A platinum-on-lithium substitution in ferroelectric lithium niobate was studied in r2SCAN with HSE06 band edges (remark: spin-orbit coupling matters here, and is left out; less sure for a partly filled d or f shell; an unsure finite-size correction; the host's gap is unsure), where its transition level above valence band (+4/+3) equals 0.99 eV and its transition level below conduction band (+4/+3) equals 4.04 eV.